Calculated properties

Q: What does TASK give for a Ge dangling bond (backed by two Si and one Ge) with N in place of the Ge near the interface of SiO2 on relaxed Si0.25Ge0.75(001) (z = 0.9 Å into Si0.25Ge0.75, with z = 0 at interface 1) (remark: one site in one model; a metastable level in HSE06; the same calculation in HSE06 missed its lab check)?
A: The transition level above valence band of Si0.25Ge0.75 (0/-1) is 0.60 eV and the transition level above valence band of Si0.25Ge0.75 (-1/-2) is 0.74 eV.

Q: What does transition-state theory with Eckart tunneling on PBE0-D3(BJ)//ωB97X-D3(BJ) give for the gas-phase ligand exchange SiBr4 + In(CH3)3 → SiBr3CH3 + In(CH3)2Br (remark: not checked against measurements)?
A: The log10 of the rate constant in cm³ molecule⁻¹ s⁻¹ (100 °C, high-pressure limit) is -28.5, the log10 of the rate constant in cm³ molecule⁻¹ s⁻¹ (200 °C, high-pressure limit) is -25.8, the log10 of the rate constant in cm³ molecule⁻¹ s⁻¹ (300 °C, high-pressure limit) is -24.0 and the log10 of the rate constant in cm³ molecule⁻¹ s⁻¹ (400 °C, high-pressure limit) is -22.7.

Task: estimate the r2SCAN with half a core hole result for an O atom (neighbours Ga at 1.81 Å (which has 4 O), In at 2.11 Å (6 O), In at 2.15 Å (5 O)) in amorphous InGaZnO_x (In/Ga/Zn molar ratio 2/3/1) (pristine, quenched model 8, 1 eV broadening, energies calibrated against the measured ZnO peak) (remark: not checked against measurements; a learned potential made the glass).
Answer: peak cross-section of the O K-edge absorption (1st of 3 peaks) 1.07 Mb, peak cross-section of the O K-edge absorption (2nd of 3 peaks) 0.85 Mb and peak cross-section of the O K-edge absorption (3rd of 3 peaks) 0.73 Mb

Q: What does harmonic transition-state theory on rev-vdW-DF2 give for the dissociation of adsorbed CH3OH into adsorbed CH3O and H on C2H5-precovered Ru(10-15) (5.9 C2H5 per nm²) (slab cell with a surface area of 1.35 nm²) (remark: this method missed its lab check on clean surfaces' barriers; the layer has a lower arrangement that the search missed; the search may have missed a lower arrangement of the layer; any barrier to entering the layer is left out)?
A: The log10 of the reaction probability per collision from the gas (300 °C, if the layer doesn't block it) is -3.8.